Simulation summary

Q: What does MS1 give for rhombohedral rubidium dibromoiodate in R-3m (uniaxially strained by +1.2% along [0001])?
A: The effective mass of electrons is 0.88 m_0.

Task: estimate the r2SCAN result for triclinic Ca5MgIr2O12 in P1 (remark: doubtful).
Answer: effective mass of electrons 1.53 m_0

Q: What does r²SCAN+D3(BJ) give for beta-TeO2 in Pbca (-3% biaxial strain in the (001) plane)?
A: The effective mass of electrons is 0.49 m_0.

Q: What does BLYP give for orthorhombic ordered MgS0.25Se0.5Te0.25 in Ama2?
A: The effective mass of electrons is 0.22 m_0.

Q: What does r²SCAN+D3(BJ) give for monoclinic AlNbO4 in C2/m (-0.75% uniaxial strain along [010]) (remark: doubtful)?
A: The effective mass of electrons is 1.35 m_0.

Task: estimate the v2-sregTM result for cubic SnHg3S4 in P-43m.
Answer: effective mass of electrons 0.30 m_0

Task: estimate the LDA result for alpha-oxygen in C2/m (under 1.5 GPa).
Answer: effective mass of electrons 2.03 m_0

Task: estimate the r2SCAN result for monoclinic Au2CdGeS3Se in Cm.
Answer: effective mass of electrons 0.37 m_0